Simulation summary

Hf$_2$InC MAX phase in P6$_3$/mmc, No. 194 | r2SCAN | rms group velocity of electrons at the Fermi energy 7.15 10⁵ m/s
Fe$_2$N in P-1, No. 2 | r2SCAN | rms group velocity of electrons at the Fermi energy 1.94 10⁵ m/s | ω_p²(majority spin) − ω_p²(minority spin) -2.1 eV²
TiNiP in Pnma, No. 62 | r2SCAN | rms group velocity of electrons at the Fermi energy 1.92 10⁵ m/s
VW$_2$B$_4$ in Immm, No. 71 | r2SCAN | rms group velocity of electrons at the Fermi energy 5.65 10⁵ m/s
ScFeAl$_5$ in P4/mmm, No. 123 | r2SCAN | rms group velocity of electrons at the Fermi energy 3.61 10⁵ m/s
Sr$_5$Ge$_3$ in I4/mcm, No. 140 | r2SCAN | rms group velocity of electrons at the Fermi energy 2.44 10⁵ m/s
LaMg$_3$NiIn in Cmcm, No. 63 | r2SCAN | rms group velocity of electrons at the Fermi energy 4.23 10⁵ m/s | plasma frequency anisotropy ω$_p$,max/ω$_p$,min 1.63
LiMnS2 in P4/mmm | r2SCAN | rms group velocity of electrons at the Fermi energy 5.50 10⁵ m/s | ω_p²(majority spin) − ω_p²(minority spin) 16.5 eV²
TiNbRe$_2$ in Fm-3m, No. 225 | r2SCAN | rms group velocity of electrons at the Fermi energy 7.55 10⁵ m/s
ZrPdSb in Pnma, No. 62 | r2SCAN | rms group velocity of electrons at the Fermi energy 3.42 10⁵ m/s | plasma frequency anisotropy ω$_p$,max/ω$_p$,min 1.44
AcIrB in Cmce, No. 64 | r2SCAN | rms group velocity of electrons at the Fermi energy 3.33 10⁵ m/s
LiPt$_2$Sb in Fm-3m, No. 225 | r2SCAN | rms group velocity of electrons at the Fermi energy 7.65 10⁵ m/s
Zr6CoAl2 in P-62m | r2SCAN | rms group velocity of electrons at the Fermi energy 3.11 10⁵ m/s | plasma frequency anisotropy ω$_p$,max/ω$_p$,min 2.54
CsPt$_3$TlPb$_3$ in R-3m, No. 166 | r2SCAN | rms group velocity of electrons at the Fermi energy 3.86 10⁵ m/s | intermediate-to-minimum plasma frequency ratio 3.0
IrCuBe$_2$ in Fm-3m, No. 225 | r2SCAN | rms group velocity of electrons at the Fermi energy 9.16 10⁵ m/s
Fe$_8$C in I4/mmm, No. 139 | r2SCAN | rms group velocity of electrons at the Fermi energy 4.26 10⁵ m/s | ω_p²(majority spin) − ω_p²(minority spin) 9.1 eV²
MoMnGaC in P63mc | r2SCAN | rms group velocity of electrons at the Fermi energy 3.07 10⁵ m/s
NaPt$_3$O$_4$ in Pm-3n, No. 223 | r2SCAN | rms group velocity of electrons at the Fermi energy 7.85 10⁵ m/s
PdBe12 in I4/mmm | r2SCAN | rms group velocity of electrons at the Fermi energy 6.23 10⁵ m/s | plasma frequency anisotropy ω$_p$,max/ω$_p$,min 1.29
BaIrP in P2$_1$3, No. 198 | r2SCAN | rms group velocity of electrons at the Fermi energy 4.30 10⁵ m/s
NiBi$_3$ in Pnma, No. 62 | r2SCAN | rms group velocity of electrons at the Fermi energy 4.12 10⁵ m/s | intermediate-to-minimum plasma frequency ratio 1.1
W$_3$NiB$_3$ in Cmcm, No. 63 | r2SCAN | rms group velocity of electrons at the Fermi energy 4.98 10⁵ m/s
Mn$_3$PtH in P-4m2, No. 115 | r2SCAN | rms group velocity of electrons at the Fermi energy 3.38 10⁵ m/s
Mn2Rh4SnSb in R-3m | r2SCAN | rms group velocity of electrons at the Fermi energy 6.05 10⁵ m/s | ω_p²(majority spin) − ω_p²(minority spin) 17.1 eV²